First-principles data

Sc:HfO2 in the antipolar Pbca phase, 6.25 cation% Sc, with compensating V_O on 1.56% of O sites, in-plane lattice fixed to the polar phase's (001) plane at -2% biaxial strain, most stable orientation of this phase, one Hf30Sc2O63 special quasirandom structure by HSE06 on r²SCAN+rVV10 geometries (remark: not checked against measurements) -> highest occupied level relative to that of the polar Pca2_1 film, aligned at the anions -0.19 eV, CBO with respect to the polar Pca21 film, aligned at the anions -0.04 eV
amorphous multicomponent oxide with In, Ga and Zn cations in a mole ratio of 2:1:3, O atom (of a hydroxyl; neighbours Zn at 1.97 Å (which has 4 O), Zn at 1.97 Å (4 O), Zn at 2.10 Å (4 O); H at 0.986 Å; 0.99 Å from the defect) at interstitial H (charge +1; as a hydroxyl; nearest metals Zn at 2.4 Å, Zn at 2.5 Å, Zn at 2.6 Å, Ga at 2.9 Å and Zn at 3.2 Å) by r²SCAN (remark: such values missed their lab check; a learned potential made the glass; includes a lasting rearrangement of the glass) -> C_Q (e²qQ/h) of ¹⁷O -5.07 MHz, EFG tensor asymmetry 0.51
second intermediate in the aqueous cleavage of the Si-N bond of SiF2-NH in the ring SiF2NH(SiH2NH)3 (a cluster model of silicon nitride) by HF2⁻, 3 further explicit waters, etchant at 1 mol/L, associative path; at this point: adduct by B3LYP-D4/C-PCM -> interatomic distance r(Si-N) for the bond to the departing group 1.705 Å
complex of one nitrogen vacancy and 2 fluorine atoms near the interface of Si3N4 on the polar surfaces of Al0.25Ga0.75N, in Al0.25Ga0.75N, 1.4 Å from the metal-polar Al0.25Ga0.75N(0001)/Si3N4 interface (no. 1) by HSE06 (remark: one site in one model) -> total spin moment in charge state 0 1 μB, Hirshfeld spin population of the most spin-polarized atom, Ga, charge state 0 0.33 μB
Cu(111)/double-layer graphene coincidence interface containing F, a single solute atom per 0.66 nm², 12:13 in-plane cell ratio, misoriented by 16.1°, graphene strained -1.5%/-1.5% by r²SCAN+rVV10 (remark: the same calculation in r2SCAN missed its lab check; an idealized interface, with no sites tried inside the graphene) -> Rice–Wang ΔW_sep per solute atom (solute on the graphene fracture surface, < 0 if embrittling) 2.10 eV, ΔW_sep per area, solute on the graphene fracture surface 0.51 J/m²
RuCl2(CO)3 adsorbed on Ru(0001) already carrying 11.8 Si adatoms per square nanometre, lateral cell area: 1.02 nm² by optB88-vdW//rev-vdW-DF2 (remark: the same calculation in rev-vdW-DF2 missed its lab check on clean surfaces; the surface itself rearranges; an adsorbed state may be short-lived; it may split as it lands; the layer has a lower arrangement that the search missed) -> adsorption energy E_ads (negative = bound) -3.46 eV, ΔΔE_ads vs. clean surface (positive = weaker binding) 1.28 eV
the reaction CH3CHCH2* → CH3CHCH* + H* on Sc/Si-terminated ScSi(010) (axes c < a < b) by rev-vdW-DF2 (remark: this method missed its lab check) -> E_a from the adsorbed reactant 0.83 eV, transition-state energy relative to the gas-phase reactant 0.02 eV
CF2O(ads) → CFO(ads) + F(ads) on the Pt(111) surface by RPBE//rev-vdW-DF2 -> transition-state energy relative to the gas-phase reactant 1.04 eV